Within PBE0-D3(BJ)/SMD//B3LYP-D4, NH3-assisted hydrolysis of the Si–N bond in the silicon nitride cluster model Si(NHSiH3)(NH2)2-NH2 in aqueous solution (3 additional explicit water molecules, 1 M etchant, associative mechanism) (remark: this method missed its lab check) is found to have a Gibbs free energy of the reactant complex relative to the separated reactants at 25 °C of 8.0 kJ mol⁻¹, a ΔG at 25 °C from the separated reactants to the first transition state (Si–O bond formation with hydrogen transfer) of 57.8 kJ mol⁻¹, a free-energy difference at 25 °C (first intermediate, an adduct, minus separated reactants) of 56.5 kJ mol⁻¹, a Gibbs free energy change from the isolated reactants to the second transition state (hydrogen transfer) at 25 °C of 53.3 kJ mol⁻¹, a G(INT2, adduct) − G(separated reactants) at 25 °C of 3.5 kJ mol⁻¹ and a relative Gibbs energy of intermediate 3 (adduct, 25 °C, separated reactants = 0) of 0.1 kJ mol⁻¹. Within rev-vdW-DF2//r2SCAN+rVV10, the reaction Si* + F* + CF3COOH(g) → Si(CF3COO)* + HF(g) at a top Si atom (originally bonded to 3 N and 1 F) on β-Si3N4(0001) with 6.0 F and 6.0 NH per nm² (1.50 nm² cell) (remark: not checked against measurements) is found to have a reaction energy of ligand uptake of 0.43 eV. Within harmonic transition-state theory on rev-vdW-DF2, the reaction HCOOH* → CHOH* + O* on Mo(321) precovered with 9.0 CO per nm² (1.11 nm² cell) (remark: this method missed its lab check on clean surfaces' barriers; the layer has a lower arrangement that the search missed; the barrier may be too high, as the path starts above the reactants' lowest state; the layer rearranges into a higher form than its reference, and a lower one may exist; the search may have missed a lower arrangement of the layer; any barrier to entering the layer is left out) is found to have a log10(sr) at 300 °C, with sr the reactive sticking coefficient without blocking by the layer of 0.0. Within LAK on r2SCAN geometries, an O atom (bonded to 3 Ga at 1.88 to 1.92 Å) in amorphous Ga2O3 (defect-free, quenched sample 7) (remark: such values missed their lab check; a learned potential made the glass) is found to have an electric quadrupole coupling constant C_Q of the O-17 nucleus of 6.08 MHz. The etch step *HfF4 + *O + HF(g) + HF(g) → *HfF4-F + *O-H + HF(g) (HF splitting its H-F bond over HfF4 and O, with a second HF as the proton's relay) on F-terminated m-HfO2(-111) (18.3 F nm⁻²) (Hf site, CN = 7, starting bonds (Å): O 1.96/1.98/2.22, F 2.01/2.05/2.14/2.34, cell 1.31 nm²) was studied in rev-vdW-DF2//r2SCAN+rVV10 (remark: not checked against measurements; a better way to the gas may need less; the surface is metastable, as it has a lower form), where its overall activation energy with desorption included, taken as the largest climb from any state to a later one equals 1.77 eV. The point defect Ru_i in sapphire (alumina) (charge +1, spin 1/2, about Ci symmetry, nucleus: Ru with 6 O at 2.08 to 2.23 Å and 2 Al at 2.23 to 2.24 Å, part of the defect and with the most spin) was studied in DD-PBE0 on HSE06 geometries, where its spin density integrated over the atom's Voronoi cell equals 0.778 electrons. Within r2SCAN on HSE06 geometries, Ga on Al's site next to Li on Al's site in wurtzite AlN in P63mc (charge -1, spin 1/2, about Cs symmetry, nucleus: N with 3 Al at 1.82 to 1.85 Å and 1 Li at 1.95 Å, 3.31 Å from the atom with the most spin, mean of 2 alike) is found to have a spin density integrated over the atom's Voronoi cell of 0.050 electrons. Within ωB97X-D3(BJ), the reactant complex of the gas-phase oxidative addition CuCp + CH3OH → CuH(CH3O)Cp (S = 0) is found to have a d(O–H) for the bond broken by the reaction of 0.96 Å, a MBO of the O–H bond that breaks in the reaction of 0.94, a d(Cu–O) for the bond formed by the reaction of 1.99 Å, a Cu-O Mayer bond order (bond formed by the reaction) of 0.38, a d(Cu–H) for the bond formed by the reaction of 2.52 Å and a Cu-H Mayer bond order (bond formed by the reaction) of 0.00. defect complex of Fe_Ga and H near the interface of amorphous SiO2 on amorphous InGaZnO4 (in the amorphous InGaZnO4, 2.6 Å away from interface 1) was studied in DFT-HSE06 (remark: one site in one model; this method missed its lab check), where its isotropic Fe-57 hyperfine coupling constant of the atom with the largest spin density, charge state +2 equals -16.5 MHz. A Ga atom (bonded to 4 O at 1.79 to 1.91 Å) in amorphous indium gallium oxide with an atomic In:Ga ratio of 1:2 (defect-free, melt-quenched sample 3) was studied in r2SCAN with semicore states (remark: such values missed their lab check; a learned potential made the glass), where its quadrupole interaction constant C_Q of the ⁷¹Ga nucleus equals -19.8 MHz. initially clean NbN(100) after adsorption of 5.2 H atoms per nm² (surface area of 0.78 nm² per cell) was studied in r2SCAN+rVV10 (remark: a rebuilt layer, which a real surface needn't reach; from a provisional projection), where its ICOHP_avg,before of retained N–Nb back bonds for surface N that ends up bonded to 2 added H equals -3.66 eV and its avg. ICOHP (N–Nb back bonds, intact), after modification, surface N bound to 2 added H equals -3.45 eV. The V_N–Be_B pair in zincblende boron nitride (charge 0, atom: Be with 3 N at 1.63 Å, part of the defect) was studied in r2SCAN ΔSCF (remark: such values missed their lab check, which had only other elements), where its Be 1s XPS chemical shift vs. Be on the B site (q = -1) equals 1.35 eV. SiGe:V (F-43m, N_V = 3.7×10²⁰ cm⁻³, 1.56% of Ge sites) (chemically ordered alloy, periodic neutral impurities, r2SCAN lattice of the undoped host, spin-orbit coupling neglected) was studied in LAK on r2SCAN geometries (remark: not checked against measurements), where its ratio of free-hole concentration to dopant concentration equals 1. a single V adatom on clean Si(100)-p(2×2) with buckled dimers was studied in r2SCAN+rVV10 (remark: this method missed its lab check on metal adatoms; the adatom is metastable, as it's lower once it enters or rearranges the surface; it lies within the top layers, so is no ordinary adatom; functionals disagree on its spin), where its adatom binding energy relative to the free atom (negative = bound) equals -4.315 eV. Within B2GP-PLYP-D3(BJ)//ωB97X-D3(BJ), the gas-phase dissociation CuF(hfac) → Cu(hfac) + F (hfac: hexafluoroacetylacetonato) (remark: not checked against measurements) is found to have a bond cleavage energy at 0 K of 3.09 eV. Within DFT-r2SCAN, the Cu_i–B_Si pair in quartz (silica) in P3_221 (overall spin moment 1 μB when the defect charge is +1, 0 μB when it is 0) (remark: such barriers missed their lab check, and real ones can be far lower) is found to have a classical thermal barrier for hole capture from the 1D configuration-coordinate model, starting charge state 0 of 0.27 eV and a Marcus barrier for hole capture in charge state 0 of 0.14 eV.